Simulation summary

[r2SCAN] PrAgGe [P63mc]: formation enthalpy = -0.68 eV/atom